First-principles data

MgBe7Te8 [P213] was studied in r2SCAN+rVV10, where its formation energy equals -0.50 eV per atom.